Within rev-vdW-DF2, Al(acac)I2 on the Al/Co-terminated CoAl(110) surface (acac: acetylacetonate) (remark: an adsorbate has partly split; some starts fell apart, so it may be short-lived) is found to have a d(C–O) in the adsorbate of 1.29 Å and a d(Al–I) in the adsorbate of 3.09 Å.
Within rev-vdW-DF2, Al(CH3CH(CH3)O)Cl2 adsorbed on Al-terminated γ-TiAl(110) is found to have a d(C–O) in the adsorbate of 1.47 Å and a longest Al-Cl bond length in the adsorbate of 2.35 Å.
Co(CH2CHCH2)(CO)(ads) on CoSi2(111) with Si termination was studied in rev-vdW-DF2, where its d(C–O) in the adsorbate equals 1.19 Å.
MoCp(CO)(NO) adsorbed on Mo(111) was studied in rev-vdW-DF2, where its d(C–O) in the adsorbate equals 1.34 Å, its d(Mo–N) in the adsorbate equals 2.00 Å and its d(N–O) in the adsorbate equals 1.39 Å.